Calculated properties

Calculations on NH3 adsorbed on α-quartz SiO2(10-10) with 7.6 vicinal silanols per nm² (coverage 0.76 per nm², intact) with RPBE-D3//r²SCAN+rVV10 (remark: the same calculation in r2SCAN+rVV10 missed its lab check) yield an E_ads (negative for stable adsorption) of -0.66 eV.
Calculations on NEt3 adsorbed on Si(100)-(2×1), with one Cl on each dimer atom (coverage 0.85 per nm², intact) with HSE06-D3//r²SCAN+rVV10 (remark: not checked against measurements) yield an E_ads (negative for stable adsorption) of -0.43 eV.